DFT results

Formula; Space group; Method; Result
Cu2BeI4; No. 121; r²SCAN; electronic part of the relative permittivity (εel) 4.92
LaBeN2; No. 71; r²SCAN; mean atomic volume 13.2 Å3/atom
Ca2Zn; No. 62; r2SCAN+rVV10; mean atomic volume 32.2 Å3/atom
Rh3Te4; No. 12; PBEsol, at 300 K with vibrations; finite-temperature volume V at 300 K (DFT-PBEsol, vibrations included) 21.63 Å3/atom